Computed values

According to PBEsol, PbSn2ZnSeS3 (space group Cm) (remark: doubtful) has a static dielectric constant κ of 41.9.